{"compound": "Mg4Sb2O9", "space_group": "P-3c1, #165", "method": "DFT (r2SCAN)", "density [g/cm³]": 4.98, "energy above the convex hull of competing phases [meV per atom]": -13, "E_coh [eV/atom]": 4.87}
{"compound": "Sc5Sb4S", "space_group": "R-3m", "method": "r²SCAN+rVV10", "density [g/cm³]": 5.25, "energy above the convex hull of competing phases [meV per atom]": 42, "E_coh [eV/atom]": 4.83, "electronic density of states at the Fermi level N(E_F) [per eV per atom]": 0.25}
{"compound": "double perovskite LuBa2SbO6", "method": "DFT (r2SCAN)", "density [g/cm³]": 7.53, "energy above the convex hull of competing phases [meV per atom]": -118, "E_coh [eV/atom]": 5.72}
{"compound": "ZrSiO3", "space_group": "R-3, #148", "method": "r²SCAN+U+rVV10", "density [g/cm³]": 4.59, "energy above the convex hull of competing phases [meV per atom]": 443}
{"compound": "ZnPtBa2", "space_group": "Amm2, #38", "method": "DFT (r2SCAN)", "density [g/cm³]": 6.74, "energy above the convex hull of competing phases [meV per atom]": 43, "E_coh [eV/atom]": 3.38, "electronic density of states at the Fermi level N(E_F) [per eV per atom]": 0.67}
{"compound": "ilmenite-type VCuO3", "space_group": "R-3, #148", "method": "DFT (r2SCAN)", "density [g/cm³]": 5.47, "energy above the convex hull of competing phases [meV per atom]": -4, "E_coh [eV/atom]": 5.33}
{"compound": "SrSi2O5", "space_group": "Cmce, #64", "method": "DFT (r2SCAN)", "density [g/cm³]": 4.53, "energy above the convex hull of competing phases [meV per atom]": 117, "E_coh [eV/atom]": 6.23}
{"compound": "Mg3ZnO4", "space_group": "I4/mmm", "method": "DFT (r2SCAN)", "density [g/cm³]": 4.48, "energy above the convex hull of competing phases [meV per atom]": 22, "E_coh [eV/atom]": 4.86}
{"compound": "AlTa3C2 MAX phase", "method": "DFT (r2SCAN)", "density [g/cm³]": 12.45, "energy above the convex hull of competing phases [meV per atom]": -15, "E_coh [eV/atom]": 7.77, "electronic density of states at the Fermi level N(E_F) [per eV per atom]": 0.07, "observed": "density = 12.2 g/cm³ (theoretical density from lattice parameters)"}
{"compound": "Bi2Ge2S5", "space_group": "P-3m1", "method": "r²SCAN+rVV10", "density [g/cm³]": 5.75, "energy above the convex hull of competing phases [meV per atom]": 85, "E_coh [eV/atom]": 3.48}
{"compound": "PrPdGeSi", "space_group": "Cmcm", "method": "DFT (r2SCAN)", "density [g/cm³]": 7.23, "energy above the convex hull of competing phases [meV per atom]": 45, "electronic density of states at the Fermi level N(E_F) [per eV per atom]": 0.37}
{"compound": "Ir5Y2P2", "space_group": "R-3m, #166", "method": "DFT (r2SCAN)", "density [g/cm³]": 13.36, "energy above the convex hull of competing phases [meV per atom]": 121, "E_coh [eV/atom]": 6.48, "electronic density of states at the Fermi level N(E_F) [per eV per atom]": 0.41}
{"compound": "ZnTi2B2", "space_group": "Cmmm, #65", "method": "DFT (r2SCAN)", "density [g/cm³]": 5.45, "energy above the convex hull of competing phases [meV per atom]": 8, "E_coh [eV/atom]": 5.42, "electronic density of states at the Fermi level N(E_F) [per eV per atom]": 0.28}
{"compound": "Bi3InTa4O16", "space_group": "P1", "method": "DFT (r2SCAN)", "density [g/cm³]": 9.06, "energy above the convex hull of competing phases [meV per atom]": 29, "E_coh [eV/atom]": 6.05}
{"compound": "Fe2O4B warwickite", "space_group": "P21/c, #14", "method": "r²SCAN+U+rVV10", "density [g/cm³]": 4.48, "energy above the convex hull of competing phases [meV per atom]": 24}
{"compound": "Pd2NiTe2", "space_group": "Ibam, #72", "method": "DFT-PBEsol", "density [g/cm³]": 9.74, "energy above the convex hull of competing phases [meV per atom]": -13, "electronic density of states at the Fermi level N(E_F) [per eV per atom]": 0.52}
{"compound": "AuSiP", "space_group": "R3m, #160", "method": "r²SCAN+rVV10", "density [g/cm³]": 7.07, "energy above the convex hull of competing phases [meV per atom]": -92, "E_coh [eV/atom]": 4.27}
{"compound": "Pt5CaSi2", "space_group": "I4/mmm, #139", "method": "DFT (r2SCAN)", "density [g/cm³]": 14.34, "energy above the convex hull of competing phases [meV per atom]": 271, "E_coh [eV/atom]": 5.63, "electronic density of states at the Fermi level N(E_F) [per eV per atom]": 0.23}
{"compound": "In4IrSr", "space_group": "Pmma, #51", "method": "DFT (r2SCAN)", "density [g/cm³]": 8.44, "energy above the convex hull of competing phases [meV per atom]": -23, "E_coh [eV/atom]": 3.57, "electronic density of states at the Fermi level N(E_F) [per eV per atom]": 0.23}
{"compound": "CrGeSbO6", "space_group": "P42nm, #102", "method": "r²SCAN+U", "density [g/cm³]": 6.15, "energy above the convex hull of competing phases [meV per atom]": -1}
{"compound": "Pt13Fe3", "space_group": "Amm2, #38", "method": "DFT (r2SCAN)", "density [g/cm³]": 18.80, "energy above the convex hull of competing phases [meV per atom]": 97, "E_coh [eV/atom]": 5.64, "electronic density of states at the Fermi level N(E_F) [per eV per atom]": 0.78}
{"compound": "Ir2Mg2Ge", "space_group": "Immm, #71", "method": "DFT (r2SCAN)", "density [g/cm³]": 9.86, "energy above the convex hull of competing phases [meV per atom]": 9, "E_coh [eV/atom]": 4.78, "electronic density of states at the Fermi level N(E_F) [per eV per atom]": 0.38}
{"compound": "RhCa3C4", "space_group": "Immm, #71", "method": "DFT (r2SCAN)", "density [g/cm³]": 3.87, "energy above the convex hull of competing phases [meV per atom]": 159, "E_coh [eV/atom]": 5.42, "electronic density of states at the Fermi level N(E_F) [per eV per atom]": 0.47}
{"compound": "CoV3Hf2", "space_group": "R-3m, #166", "method": "r²SCAN+rVV10", "density [g/cm³]": 10.29, "energy above the convex hull of competing phases [meV per atom]": -17, "E_coh [eV/atom]": 5.68, "electronic density of states at the Fermi level N(E_F) [per eV per atom]": 0.50}
{"compound": "R-phase FeBiO3", "method": "DFT (r2SCAN)", "density [g/cm³]": 8.34, "energy above the convex hull of competing phases [meV per atom]": 8, "E_coh [eV/atom]": 4.57, "observed": "density = 8.31 g/cm³ (polycrystal, pycnometer)"}
{"compound": "SrSiO3", "space_group": "P-1", "method": "DFT (r2SCAN)", "density [g/cm³]": 3.84, "energy above the convex hull of competing phases [meV per atom]": 16, "E_coh [eV/atom]": 6.23, "observed": "SrSiO3 (hexagonal SrSiO3): density = 3.65 g/cm³ (single crystal)"}
{"compound": "Hg2La", "space_group": "P6/mmm, #191", "method": "DFT (r2SCAN)", "density [g/cm³]": 11.26, "energy above the convex hull of competing phases [meV per atom]": -23, "E_coh [eV/atom]": 2.20, "electronic density of states at the Fermi level N(E_F) [per eV per atom]": 0.70}
{"compound": "RhCa2Sr", "space_group": "Pnma, #62", "method": "DFT (r2SCAN)", "density [g/cm³]": 3.56, "energy above the convex hull of competing phases [meV per atom]": 34, "E_coh [eV/atom]": 3.10, "electronic density of states at the Fermi level N(E_F) [per eV per atom]": 0.57}
{"compound": "Ga2Pd6La3", "space_group": "Im-3m, #229", "method": "DFT (r2SCAN)", "density [g/cm³]": 8.89, "energy above the convex hull of competing phases [meV per atom]": 47, "E_coh [eV/atom]": 4.67, "electronic density of states at the Fermi level N(E_F) [per eV per atom]": 0.64}
{"compound": "LaCa2NaF8", "space_group": "I4/mmm, #139", "method": "DFT (r2SCAN)", "density [g/cm³]": 3.87, "energy above the convex hull of competing phases [meV per atom]": 16, "E_coh [eV/atom]": 5.44}
{"compound": "Rh3YP", "space_group": "I4mm, #107", "method": "DFT (r2SCAN)", "density [g/cm³]": 8.71, "energy above the convex hull of competing phases [meV per atom]": 15, "E_coh [eV/atom]": 5.74, "electronic density of states at the Fermi level N(E_F) [per eV per atom]": 0.42}
{"compound": "Cd5Li2O5", "space_group": "Amm2, #38", "method": "DFT (r2SCAN)", "density [g/cm³]": 6.06, "energy above the convex hull of competing phases [meV per atom]": 72, "E_coh [eV/atom]": 3.15, "electronic density of states at the Fermi level N(E_F) [per eV per atom]": 0.05}